Within r2SCAN, a (100)-oriented intermetallic TaRuCu2 surface (#139) (5.4 Å thick) is found to have a density of states N(E) averaged over approximately E_F ± 0.2 eV of 0.854 states/eV per atom.
a (110)-oriented intermetallic Fe3CoNi surface (#99) (5.2 Å thick) was studied in HISS, where its density of states N(E) averaged over approximately E_F ± 0.2 eV equals 0.173 states/eV per atom, its spin polarization near E_F equals 21.67 % and its maximum spin magnetic moment on a single atom equals 3.383 μB.
The (100) surface of Pd4BiAs3 (Imm2) (9.7 Å film) was studied in r2SCAN, where its density of states N(E) averaged over approximately E_F ± 0.2 eV equals 0.341 states/eV per atom.
a (110)-oriented intermetallic TiNbPdZn surface (#99) (7.9 Å thick) was studied in vdW-DF-cx, where its density of states N(E) averaged over approximately E_F ± 0.2 eV equals 0.815 states/eV per atom.
A (101) slab of hafnium silver germanide (HfAgGe2) (#129) (3.6 Å thick) was studied in HSE06, where its density of states N(E) averaged over approximately E_F ± 0.2 eV equals 0.477 states/eV per atom.
a (111)-oriented AuCu3-type Ir3U surface (11.6 Å thick) was studied in MVS, where its density of states N(E) averaged over approximately E_F ± 0.2 eV equals 1.098 states/eV per atom.
The (100) surface of Mg2LaSnGe (I4mm) (11.0 Å film) was studied in HSE06 (remark: doubtful), where its density of states N(E) averaged over approximately E_F ± 0.2 eV equals 0.407 states/eV per atom.
Within WC, the (001) surface of PtAg2 (P2/m) (12.3 Å film) is found to have a density of states N(E) averaged over approximately E_F ± 0.2 eV of 0.406 states/eV per atom.
A (010) slab of titanium indium nitride (Ti3InN) (#12) (8.3 Å thick) was studied in PBEsol, where its density of states N(E) averaged over approximately E_F ± 0.2 eV equals 0.966 states/eV per atom.
a (11-20)-oriented intermetallic TaNiCu surface (#187) (10.3 Å thick) was studied in LDA, where its density of states N(E) averaged over approximately E_F ± 0.2 eV equals 0.923 states/eV per atom.
Within r2SCAN+SOC, a (100)-oriented intermetallic Ag4ZnIn2 surface (#12) (11.9 Å thick) (remark: doubtful) is found to have a density of states N(E) averaged over approximately E_F ± 0.2 eV of 0.409 states/eV per atom.
intermetallic Li3TbBi2 (#164) was studied in PBEsol, where its density of states N(E) averaged over approximately E_F ± 0.2 eV equals 1.280 states/eV per atom, its spin polarization near E_F equals -93.78 % and its maximum spin magnetic moment on a single atom equals 5.797 μB.